N on O's site with added H near the interface of amorphous Al2O3 on β-Ga2O3(-201) (site 3.3 Å deep in the β-Ga₂O₃ layer from interface 1) was studied in TASK (remark: one site in one model; the passivant doesn't stay bonded at the defect; the same calculation in HSE06 missed its lab check), where its ε(+3/+2) above the β-Ga₂O₃ valence band maximum equals 0.34 eV and its ε(+3/0) above the β-Ga₂O₃ valence band maximum equals 0.27 eV.